Within TASK, Ge$_2$Si$_5$C (Cmm2, No. 35) is found to have a density of states within about 0.2 eV of the Fermi level of 0.034 states/eV per atom. Within PET-OMat-S (machine-learned potential), Li$_4$NCl (R$\bar{3}$m, No. 166) ((0001) biaxial strain, ε = -0.5%) is found to have an energy relative to the unstrained cell of 0.218 meV/atom and a mean in-plane stress, positive in tension of -0.561 GPa. Within B1WC, ZnBe$_4$Se$_5$ (R3m, No. 160) is found to have a calculated band gap of 3.07 eV. Within PET-OMat-S (machine-learned potential), MgRb$_2$CsI$_5$ (Immm, No. 71) is found to have a bulk modulus of 11 GPa. TiZr$_2$GeO$_8$ (Pmmm, No. 47) was studied in rigid-ion Morse (force field), where its volume equals 11.5 Å³ per atom. Within PET-OMAD-S (machine-learned potential), SnGe$_3$Si$_6$ (Imm2, No. 44) is found to have a lowest optical phonon at the zone centre (negative if imaginary) of 48.32 cm⁻¹. Within r²SCAN, AlZn$_2$Au (I$\bar{4}$m2, No. 119) is found to have a density of states within about 0.2 eV of the Fermi level of 0.343 states/eV per atom, a mean Fermi velocity of 10.39 10⁵ m/s, a Drude plasma energy (mean over directions) of 9.108 eV, a Drude plasma energy (in the basal plane) of 9.042 eV, a Drude plasma energy (along c) of 9.239 eV and a resistivity times mean free path, ρλ (mean over directions) of 7.350 10⁻¹⁶ Ω m². Within TM, W2AlC (P63/mmc) is found to have a formation energy of -0.01 eV per atom. Fe2Si (P-3m1) (+1% biaxial strain in the (0001) plane, other dimensions held) was studied in TM, where its density of states within about 0.2 eV of the Fermi level equals 0.448 states/eV per atom, its spin polarisation near the Fermi level equals 81.41 %, its largest spin moment on one atom equals 2.593 μB, its energy relative to the unstrained cell equals 4.056 meV/atom and its mean in-plane stress, positive in tension equals 6.259 GPa. Au$_2$Si (Cmc2$_1$, No. 36) was studied in TM, where its formation energy equals 0.05 eV per atom. Pd$_2$LaCaAs$_2$ (P$\bar{3}$m1, No. 164) (+3.6% [11$\bar{2}$0] uniaxial strain) was studied in r²SCAN (remark: without LO-TO splitting), where its highest zone-center phonon frequency equals 214 cm⁻¹. Within r²SCAN, Ag$_5$MgSr (I$\bar{4}$m2, No. 119) (+1.5% strain along the [001] axis, no transverse cell relaxation) is found to have a mean distance to the nearest neighbour of 2.853 Å, a shortest distance from Sr to its first shell of neighbours of 3.146 Å and a longest distance from Sr to its first shell of neighbours of 3.422 Å. TiMg$_6$O$_8$ (Fm$\bar{3}$m, No. 225) (-1.5% [001] uniaxial strain) was studied in DFT-LDA, where its energy relative to the unstrained cell equals 1.618 meV/atom and its uniaxial stress, positive in tension equals -3.669 GPa. Within r²SCAN, ZnCd$_2$Be$_2$Te$_5$ (R3m, No. 160) is found to have a lowest optical phonon at the zone centre (negative if imaginary) of 26.00 cm⁻¹. InCo$_2$Zr (Immm, No. 71) was studied in HISS, where its density of states within about 0.4 eV of the Fermi level equals 0.304 states/eV per atom, its spin polarisation near the Fermi level equals -37.86 % and its largest spin moment on one atom equals 1.903 μB. Sr2MoO5 (C2) (at 6 GPa) was studied in GGA-PBEsol, where its calculated smallest direct gap equals 3.112 eV.